- ZnSe (F-43m) with Br on 6.25% of the Se sites (1.4×10²¹ cm⁻³), periodic array of neutral dopants, at the undoped r2SCAN lattice, no spin-orbit coupling: TASK on r²SCAN geometries (remark: not checked against measurements; the sampled k-points may miss some valleys) Fermi level position with respect to the conduction band edge (E_F − E_c) 1.217 eV
- polar orthorhombic (Pca21) Hf0.25Zr0.75O2 with Si on 6.25% of the cation sites, stress-free, one quasi-random Zr23Hf7Si2O64 cell: HSE06 (remark: the polar phase is strongly distorted; a more distorted form of the stress-free polar phase is lower) ⟨ε^S⟩, static relative permittivity 27.8, static k value along the long a-axis at fixed strain 19.9, clamped static relative permittivity along b 30.1, ε_33^S (static, polar axis c) 33.2
- amorphous InGaZnO₄ with 6.9 OH groups/nm², surface Ga atom (bonded to 4 O, and to N of the adsorbate; 1.1 Å below the adsorbate-free surface's top heavy atom) beside the adsorbed product of the step O-Ga(NMe2)2* + H2O → O-Ga(NMe2)(OH)* + HNMe2 (earlier: Ga(NMe2)3 monomer binds at O-H and loses NMe2 as HNMe2), adsorption density 0.86 nm⁻²: HSE06 ΔSCF on r²SCAN+rVV10 geometries (remark: its lab check passed, but had no case like this; one small patch, and a learned potential made the glass; the surface is metastable, as it has a lower form; the product may have lower forms) Ga 2p3/2 relative binding energy (substrate line set to zero) 0.30 eV
- HfO2/SiO2 on Si(001), Hf atom (bonded to 6 O at 1.98 to 2.35 Å; 3.7 Å into the amorphous HfO2 from the SiO2/HfO2 interface nearest the channel's lower face) in a stack: HSE06 ΔSCF (remark: atoms' shifts narrowly missed their lab check; one small model of the interface; a final state kept from drawing electrons into an empty level; the frozen core made Hf's shifts 21% too large in test molecules) ΔE_B(Hf 4f) referenced to the average line position inside the a-HfO₂ layer -0.23 eV
- (100) HfF₄, ligand transfer F* + Sn(CH3)4 → CH3* + SnF(CH3)3, which hands CH3 to a top Hf atom (originally bonded to 6 F), 1.52 nm^2 surface supercell: r²SCAN+rVV10 zero-point energy correction to the activation barrier, relative to the adsorbed state -0.02 eV, zero-point energy correction to the transition-state energy, relative to the separated reactants -0.01 eV, ZPE correction to E_ads before reaction 0.01 eV, zero-point energy correction to the reaction energy, from separated reactants to separated products -0.05 eV
- amorphous ternary oxide containing indium and gallium in a mole ratio of 1 to 2, O atom (bonded to 3 Ga at 1.89 to 1.93 Å), quenched structure 4, no defects: HSE06 on r²SCAN geometries (remark: such values missed their lab check; a learned potential made the glass) ¹⁷O NMR quadrupolar coupling parameter C_Q 6.30 MHz
- one Br atom on free-standing graphene with a six-atom hole (one ring) whose 6 rim atoms each carry one H, permeation TS: r²SCAN+rVV10 harmonic wavenumber ν̃ of the highest-frequency guest mode (rigid membrane) 179 1/cm, guest harmonic frequency ω (mode 2 in descending order, sheet held rigid) 171 1/cm
- magnesium monoxide (MgO), Co replacing Mg (Co_Mg), charge +2, spin 1/2, about D3d symmetry, nucleus: Co with 6 O at 1.92 Å, part of the defect and with the most spin: r²SCAN on HSE06 geometries N↑ − N↓ in the atom's Voronoi cell 0.958 electrons
- α-cristobalite SiO₂(101) surface with 4.9 single silanol groups per nm², O atom (in C4H13MoN2O; bonded to H and Mo; accepting 2 H bonds from O) of the adsorbed product of the step O-Mo(NMe2)3* + H2O → O-Mo(NMe2)2(OH)* + HNMe2 (earlier: Mo(NMe2)4 binds at O-H and loses NMe2 as HNMe2), adsorption density 0.61 nm⁻²: r²SCAN ΔSCF on r²SCAN+rVV10 geometries (remark: its lab check passed, but had no case like this; not fully relaxed in its magnetic state; the product may have lower forms) O 1s core ionization energy (relative to the vacuum level of the surface with no adsorbate, calibrated using one experimental peak) 537.54 eV, O 1s relative binding energy (substrate line set to zero) -0.43 eV, initial-state contribution to the O 1s core-level shift relative to the substrate peak -0.02 eV, O 1s XPS shift due to final-state effects, measured from the substrate's own peak -0.41 eV
- *CH₂CHO → *CH₂CO + *H over Pt(111): rev-vdW-DF2 (remark: this method missed its lab check) activation energy from the adsorbed reactant 0.32 eV
- otherwise clean GaN(10-10), reaction H2O(g) + C2H5* → OH* + C2H6(g) (exchange with a surface group; the molecule's H atom bonds to the surface group's C atom, and the rest of the molecule stays on the surface) at a surface Ga atom, a neighbouring N bears H, 1.32 nm² cell: RPBE//r²SCAN+rVV10 (remark: not checked against measurements) energy of reaction between isolated reactants and isolated products -0.96 eV
- TaC (Fm-3m), Mg on Ta's site: optB86b-vdW on r²SCAN geometries (remark: not checked against measurements) solution energy of Mg relative to bulk Mg and bulk Ta 1.36 eV